DFT results

With PBE+D3(BJ)+SOC, we obtain for the In-Al compound InAl5 in C2/m (+4.5% axial strain in the [001] direction) a density of states within about 0.2 eV of the Fermi energy of 0.414 states/eV per atom. With PBEsol, we obtain for TiGaSb in Fdd2 a longest Ti–neighbour distance in the first coordination sphere of 3.460 angstrom. Calculations on SnSiC2 in R3m with SevenNet-0 (machine-learned potential) yield a GH of 89.85 GPa, a Hill Young's modulus EH of 232.2 GPa, a C11 of 334.3 GPa, a C12 of 136.1 GPa, a C13 of 97.00 GPa and a C33 of 347.2 GPa. Calculations on CuGaSeTe in I212121 ((001) biaxial strain, ε = +3%) with revPBE yield a strain energy of 9.050 meV atom⁻¹ and a ⟨σ∥⟩ (tension positive) of 1.812 GPa. Calculations on a two-dimensional structure of molybdenum tungsten sulfide (MoWS4) (uniaxially strained in-plane by +4.5%, normal to a shortest lattice vector) with LAK yield an E_vac − E_VBM of 5.95 eV. Calculations on lead tin ruthenium oxide (Pb3SnRu2O9) in P4/mmm with PBEsol yield a density of states within about 0.4 eV of the Fermi energy of 0.370 states/eV per atom and a spin polarisation of the electronic states near the Fermi level of -17.30 %. Calculations on indium bromide (InBr) in Cmcm (-2% axial strain in the [100] direction) with rev-vdW-DF2 yield a strain energy of 0.582 meV atom⁻¹ and an axial stress under uniaxial loading (tensile positive) of -0.266 GPa. With PBEsol, we obtain for Ba2ZrSnO6 in P4/mmm (+2.4% biaxial strain in the (001) plane) a strain perpendicular to the (001) plane of -1.227 %.